DFT results

OsOCl2 [Immm] / rev-vdW-DF2 / volume: 18.5 Å³ per atom
Ag4Zn3 intermetallic [I4/mmm] / PET-MAD-S 1.6 (machine-learned potential) / volume: 15.9 Å³ per atom
Ti3AlGa [Cm] / PET-OMat-S (machine-learned potential) / volume: 16.4 Å³ per atom
ordered Sr0.5Ca1.5ScAg4Ge3 [Fmm2] / PET-MAD-S 1.6 (machine-learned potential) / volume: 21.5 Å³ per atom
BaIrP [Cmce] / PET-MAD-S 1.6 (machine-learned potential) / volume: 24.7 Å³ per atom
Cs2PuO2Br4 [C2/m] / MACE-MPA-0 (machine-learned potential) / volume: 37.8 Å³ per atom
Sr2MgZn [Fm-3m] / SevenNet-0 (machine-learned potential) / volume: 33.4 Å³ per atom
magnesium hafnium nitride (MgHfN2) [R-3m] / PET-OMat-S (machine-learned potential) / volume: 11.3 Å³ per atom